Computed values

In2PAs [Cm], Fe substituting for In (site 1 of 8), 1 in 16 by HSE06 -> computed gap between the highest occupied and lowest unoccupied levels 0.000 eV, total spin moment m_s of the cell 3 Bohr magnetons, largest local spin magnetic moment μ_spin 3.346 Bohr magnetons
Ga7P6Sb [R3m], neutral Ga vacancy (site 4 of 7), 42-atom cell by CAM-B3LYP -> computed gap between the highest occupied and lowest unoccupied levels 0.000 eV, largest local spin magnetic moment μ_spin 0.446 Bohr magnetons
GaAlNP [Cm] by SOGGA11 -> computed gap between the highest occupied and lowest unoccupied levels 0.122 eV
scandium rhodium carbide ScRh₃C [Pm3̄m], neutral B interstitial, 35-atom cell by TM -> computed gap between the highest occupied and lowest unoccupied levels 0.000 eV